Simulation summary

- orthorhombic AlLiGeO4 [Imma]: DFT-HSE06 bulk modulus in HSE06 165 GPa, shear modulus in HSE06 104 GPa, Young's modulus in HSE06 257 GPa